Computed values

Q: What does G₀W₀@r2SCAN (with r2SCAN's spin-orbit coupling added) give for LiSc4AlSe8 in F-43m?
A: The calculated minimum direct band gap (G0W0+SOC) is 1.95 eV and the calculated Eg,dir − Eg (G0W0+SOC) is 0.00 eV.